DFT results

formula & space group & system & theory & remark & result \\
\hline
W & #223 & Br–vacancy complex, minimum-energy W site, vacancies in thermal equilibrium, HBr and H2 each at 1 bar, with no compound allowed to form & PBEsol on rescaled r2SCAN geometries & not checked against measurements & log10 of the equilibrium concentration of dissolved Br in atoms per host atom at 100 °C -71.2; log10 of the equilibrium concentration of dissolved Br in atoms per host atom at 400 °C -41.5; log10 of the equilibrium concentration of dissolved Br in atoms per host atom at 800 °C -27.7 \\
(2×1) Si(100) with Cl on every dimer atom, one each & - & etch step F(g) → F (on its neighbour Si), with the surface's Si-Si (the named bond) parted (the first reaction of F• near the Si-Si dimer bond of (*Si)2(*SiCl)SiCl), periodic surface cell, 1.18 nm² in area & RPBE//r2SCAN+rVV10 & not checked against measurements & energy of the product relative to the separated reactants -3.21 eV \\
GaN(000-1) surface with hydrogen adatoms & - & neutral S atom on N's site, H adatoms at 0.75 per surface atom, 1.05 nm² cell & r2SCAN+rVV10 & the polar slab has an unscreened field & Bader charge of the S atom in the third atomic layer -1.07 e \\
TiSi2 & #63 & C49, axes ordered a < c < b, [100] uniaxial tension, transverse and shear stresses relaxed & r2SCAN & - & strain energy at 1% tensile strain 1.1 meV/atom; strain energy at 2.5% tensile strain 6.6 meV/atom; strain energy at 5% tensile strain 25.1 meV/atom; strain energy at 7.5% tensile strain 53.6 meV/atom; strain energy at 10% tensile strain 90.2 meV/atom; strain energy at 12.5% tensile strain 133.2 meV/atom \\
CoCp(CO)2 adsorbed on Co/Si-terminated CoSi(100) precovered with 2.6 N(CH3)2 per nm² & - & 1.56 nm² cell & r2SCAN+rVV10//rev-vdW-DF2 & the same calculation in rev-vdW-DF2 missed its lab check on clean surfaces; the energy of spin polarization is rev-vdW-DF2's; an adsorbed state may be short-lived; the slab's lower magnetic state isn't used & adsorption energy E_ads (negative = bound) -2.13 eV; change in E_ads with respect to the pristine surface (positive = less strongly bound) 0.37 eV \\
HfZrO4 & #7 & defect pair of a tungsten atom occupying a hafnium lattice site and a fluorine atom occupying an oxygen lattice site, polar orthorhombic phase, Hf and Zr in alternate (001) planes, charge -1, spin 1, on the O site with 2 Hf and 1 Zr at a mean 2.11 Å, about C1 symmetry, nucleus: F with 1 Zr at 2.29 Å, 1 Hf at 2.30 Å, 1 W at 2.32 Å and 2 O at 2.52 to 2.58 Å, part of the defect, 2.32 Å from the atom with the most spin & r2SCAN on HSE06 geometries & - & Voronoi atomic spin population ρ 0.043 electrons \\
gaseous ScCp2(SiH3) & - & name: bis(cyclopentadienyl)(silyl)scandium & ωB97X-D3(BJ) & - & shortest Sc–C bond length (central atom to ligand) 2.432 Å; longest center-to-ligand Sc–C distance 2.446 Å; Sc–Si separation 2.691 Å; ∠(Cp_cent–Sc–Cp_cent) 141 °; minimum cyclopentadienyl–scandium–silicon angle 107 °; Cp-Sc-Si angle (max.) 111 ° \\
amorphous Ga2O3 & - & O atom (bonded to 4 Ga; to 3 Ga without the defect; 3.26 Å from the defect) at interstitial H (charge -1; as a hydroxyl; nearest metals Ga at 2.5 Å, Ga at 2.5 Å, Ga at 2.8 Å, Ga at 2.9 Å and Ga at 3.1 Å) & r2SCAN & not checked against measurements; a learned potential made the glass; metals trap two of the electrons; without the cell's charged background, about 0.2 eV higher per unit of positive charge; with the core hole its sign may differ & O 1s binding energy shift without final-state effects, relative to the O average in the defect-free film -0.16 eV; O 1s binding energy shift in the initial-state approximation, relative to the same atom without the defect -0.03 eV \\